DFT results

Calculations on Ge3Si3C8 (R3m, rhombohedral) with MACE-MPA-0 (machine-learned potential) yield a formation energy per atom of 0.35 eV/atom.

Calculations on Co8InGaAl6 (Fmmm, orthorhombic) with PBEsol yield a formation energy per atom of -0.47 eV/atom.

Calculations on Cu2Te (C2/m, monoclinic) with r2SCAN+D3(BJ) yield a formation energy per atom of -0.03 eV/atom. In the lab, Cu2Te (phase not stated) shows a formation enthalpy of -41.8 kJ/mol, or -0.144 eV/atom (298.15 K).

With r2SCAN, we obtain for Ba2SnP2 (Immm, orthorhombic) a formation energy per atom of -0.91 eV/atom.

With PBEsol, we obtain for Na6PNbS8 (P-4m2) a formation energy per atom of -0.95 eV/atom.

Calculations on Ta4ReWMnFe (Pmm2, orthorhombic) with PBEsol yield a formation energy per atom of -0.21 eV/atom.

Calculations on MgHg3Se2Te2 (P3m1, trigonal) with PBEsol yield a formation energy per atom of -0.32 eV/atom.

With PET-OMat-S (machine-learned potential), we obtain for Fe3PtPdNi7 (Fmmm, orthorhombic) a formation energy per atom of -0.10 eV/atom.

Calculations on LaYCu4Si4 (Cmmm, orthorhombic) with mBEEF (remark: doubtful: it includes the strain energy of another functional's geometry) yield a formation energy per atom of -0.56 eV/atom.

With r2SCAN, we obtain for CoFeAl (I4mm, tetragonal) (remark: doubtful: it includes the strain energy of another functional's geometry) a formation energy per atom of -0.25 eV/atom.

Calculations on MgBe2S3 (Cc, monoclinic) with SCAN (remark: doubtful: it includes the strain energy of another functional's geometry) yield a formation energy per atom of -1.35 eV/atom.

Calculations on HfNbO4 (I-4m2, tetragonal) with PBEsol yield a formation energy per atom of -3.06 eV/atom.

Calculations on HfTi2N2 (Immm) with HSE06 yield a formation energy per atom of -1.62 eV/atom.

With PET-OMat-S (machine-learned potential), we obtain for YScFe2CGe2 (Cm, monoclinic) a formation energy per atom of -0.59 eV/atom.

With PBEsol, we obtain for Fe2RhCo2NiGa2 (P-4m2, tetragonal) a formation energy per atom of -0.24 eV/atom.

Calculations on Ge4SnO5 (I4, tetragonal) with vdW-DF-cx (remark: doubtful: it includes the strain energy of another functional's geometry) yield a formation energy per atom of -1.01 eV/atom.